hexagonal GST147, uniaxial strain ε = +1.6% along [11̄00] / rVV10 (remark: without LO-TO splitting) / highest Γ-point phonon frequency 156 cm^-1
ordered WSi₀.₅Ge₀.₅ (#10) / LDA+SOC / density of states within about 0.2 eV of the Fermi energy 0.657 states/eV per atom / average v_F 6.298 10⁵ m/s